Calculated properties

Co5Ni (space group P4/mmm) by DFT (PBEsol) => magnetic moment per atom 1.5 μB/atom
Pt4Ni (space group I4/m) by PBEsol+SOC => magnetic moment per atom 0.2 μB/atom
LaMnGe (space group P4/nmm) by HSE06 hybrid DFT => magnetic moment per atom 1.3 μB/atom
GdYIr3Ga (space group R3m), 8 GPa by PBEsol+U => magnetic moment per atom 1.2 μB/atom
MnFe3 (space group Pm-3m) by r2SCAN+rVV10 => magnetic moment per atom 3.0 μB/atom
CuCl3 (space group C2/m), [001] axis strained by -3.6%, remaining dimensions unchanged by PBEsol+D3(BJ) => magnetic moment per atom 0.0 μB/atom
Pt2Fe7 (space group P-31m) by DFT (PBEsol) => magnetic moment per atom 2.2 μB/atom
Sc2Co2MnFeGe4 (space group C222) by SCAN (remark: not the ground state) => magnetic moment per atom 0.9 μB/atom
MnCo7 (space group P4/mmm) by r2SCAN meta-GGA => magnetic moment per atom 1.5 μB/atom
TiAgNiAl (space group F-43m), lattice parameters set to TiRhNiAl values by r2SCAN+rVV10 => magnetic moment per atom 0.0 μB/atom
Pt7Ni (space group Fm-3m) by r2SCAN meta-GGA (remark: doubtful) => magnetic moment per atom 0.4 μB/atom
PdNiF6 (space group R-3) by r2SCAN meta-GGA => magnetic moment per atom 0.2 μB/atom [experimental value: saturation moment per atom = 0.177 μB (LiSbF6 type, 4.2 K, magnetization vs 1/H)]